Computed values

DFT-LDA predicts that a (010) slab of WIrO4 [Cmmm] (10.0 Å film) has a γ_surf of 1.5 J/m².